DFT results

crystal, space group, case, functional, result
PdTeI2, P21/m, "sheet, 2 layers", r2SCAN+D3(BJ), mean nearest-neighbour (NN) spacing 2.788 Å; separation of the outermost nuclei along the surface normal 16.03 Å; average spacing between neighboring layers 8.758 Å
BaPt2CuGa4, R-3m, "(10-10) surface, 4.9 Å film", r2SCAN+SOC, work function Φ 3.83 eV
tetragonal FeSi2, -, "(101) surface plane, d_slab = 11.9 Å", DFT-r2SCAN, E_surf 1.67 J m-2
BaSrMgS2Br2, Cmcm, -, PET-MAD-S 1.6 (machine-learned potential), shear sound speed (polycrystalline) 2.135 km s⁻¹; θ_D from elastic constants 233.2 K